DFT results

[TASK] Ca4Bi4O8I3Br in Cm: electron band mass = 0.69 m0
[PBEsol] Tl2O6BrCl in R3m: static dielectric constant ε_0 = 18